According to r²SCAN, Ge2Si (space group Cm, #8) has a lattice parameter a of 20.44 Å, a length of lattice vector b of 3.936 Å, a lattice constant c of 6.500 Å and a β (conventional cell) of 90.01 °.
At the EAM (force field) level, Zr4FeCu3 (space group P4/mmm, #123) shows a bulk elastic modulus of 118 GPa.
At the MACE-MPA-0 (machine-learned potential) level, Ti5In (space group Amm2, #38) (remark: without LO-TO splitting) shows a maximum zone-center phonon frequency (no LO-TO splitting) of 221 1/cm.
At the r²SCAN level, Sr2Cu2CoO2Se2 (space group I4/mmm, #139) shows a density of electronic states g(E) within roughly 0.4 eV on either side of the Fermi level of 0.128 states/eV per atom, a spin polarization around the Fermi energy of -76.80 % and a max. atomic spin moment m_s of 2.506 μ_B.
At the GGA-PBEsol level, a (11-20) film of Ga3AlPSb3 (about 8 Å thick (on the ordered crystal's own axes)) shows a lattice parameter a of 7.263 Å, a length of lattice vector b of 13.83 Å, an average nearest-neighbor distance of 2.512 Å and an out-of-plane distance between the outermost atoms of 7.087 Å.
At the r²SCAN level, Sc2HfZn6 (space group P6/mmm, #191) shows a density of electronic states g(E) within roughly 0.2 eV on either side of the Fermi level of 0.680 states/eV per atom.
At the HISS level, Cs2PbSbH (space group P21/m) shows a theoretical smallest direct gap of 0.863 eV.
At the HSE level, a neutral Ca-on-Zn antisite in Ca2ZnO3 (space group Immm) (30-atom cell, from the pure elements) shows an E_form of -3.26 eV.
According to HSE, Sr2ZrAlO6 (space group Fm-3m, #225) has a density of electronic states g(E) within roughly 0.4 eV on either side of the Fermi level of 0.365 states/eV per atom.
At the r²SCAN level, the Ta4Ir5Zn (101) surface (space group P4/mmm, #123) (t_film = 11.4 Å) shows an average nearest-neighbor distance of 2.639 Å, a vertical distance between the film's topmost and bottommost nuclei of 10.54 Å and a minimum atomic pair distance r_min of 2.527 Å.
At the r2SCAN+rVV10 level, In substituting for Al in Rh2PtAl (space group I-4m2) (1 in 8) shows an energy of substitution of 1.14 eV.
According to r2SCAN+SOC, the HfTaNb (11-20) surface (space group P3m1, #156) (t_film = 9.4 Å) has an electron work function of 4.60 eV.